Calculated properties

When FeCoB₂ (No. 119) is calculated with PW91, the electronic density of states near the Fermi level (within about 0.2 eV) is 0.546 states/eV per atom, the spin polarization near the Fermi level is -42.79 % and the maximum local spin moment is 1.498 Bohr magnetons.